intermetallic TiCoAl2 [P4/mmm]; PBEsol+DMFT; max. long-lived d moment (PM state): 0.307 μ_B; largest unscreened (instantaneous) d-shell local moment: 1.672 μ_B; mass enhancement m*/m: 1.407
intermetallic Mn5Fe2Pt3 [P4/mmm], on the lattice of Mn5Fe2Ni3; PBEsol+DMFT; max. long-lived d moment (PM state): 3.521 μ_B; largest unscreened (instantaneous) d-shell local moment: 3.688 μ_B
intermetallic Ta2W9Mo [P-3m1], -1.6% biaxial strain in the (11-20) plane; PBEsol+DMFT; max. long-lived d moment (PM state): 0.056 μ_B; largest unscreened (instantaneous) d-shell local moment: 1.709 μ_B; mass enhancement m*/m: 1.006
Mn2SiGe [P2_1], -0.8% biaxial strain in the (001) plane; PBEsol+DMFT; max. long-lived d moment (PM state): 0.802 μ_B; largest unscreened (instantaneous) d-shell local moment: 2.037 μ_B; mass enhancement m*/m: 1.954
Lu3Ru2Al [P4/mmm], -3.6% biaxial strain in the (001) plane; PBEsol+DMFT; max. long-lived d moment (PM state): 0.076 μ_B; largest unscreened (instantaneous) d-shell local moment: 1.437 μ_B; mass enhancement m*/m: 1.056
intermetallic La2Ni3MnPb4 [P-4m2]; PBEsol+DMFT (remark: not the ground state); max. long-lived d moment (PM state): 3.638 μ_B; largest unscreened (instantaneous) d-shell local moment: 3.754 μ_B
intermetallic Pd3Al [Fm-3m]; PBEsol+DMFT; max. long-lived d moment (PM state): 0.017 μ_B; largest unscreened (instantaneous) d-shell local moment: 0.679 μ_B; mass enhancement m*/m: 1.031
Ti2ZnGa [P4/mmm]; PBEsol+DMFT; max. long-lived d moment (PM state): 0.351 μ_B; largest unscreened (instantaneous) d-shell local moment: 1.693 μ_B; mass enhancement m*/m: 1.386
RuO2 [P42/mnm], +2.25% shear strain between [100] and [001]; PBEsol+DMFT; max. long-lived d moment (PM state): 0.688 μ_B; largest unscreened (instantaneous) d-shell local moment: 1.673 μ_B; mass enhancement m*/m: 1.699
intermetallic Co2PdPtMn8 [C2/m], on the lattice of Co2PdPtNi8; PBEsol+DMFT; max. long-lived d moment (PM state): 1.370 μ_B; largest unscreened (instantaneous) d-shell local moment: 2.468 μ_B; mass enhancement m*/m: 2.712
manganese nickel silicide MnNiSi4 [P4/mmm]; PBEsol+DMFT; max. long-lived d moment (PM state): 0.344 μ_B; largest unscreened (instantaneous) d-shell local moment: 1.762 μ_B; mass enhancement m*/m: 1.285
intermetallic FeZn12 [Im-3]; PBEsol+DMFT; max. long-lived d moment (PM state): 0.940 μ_B; largest unscreened (instantaneous) d-shell local moment: 1.876 μ_B; mass enhancement m*/m: 1.512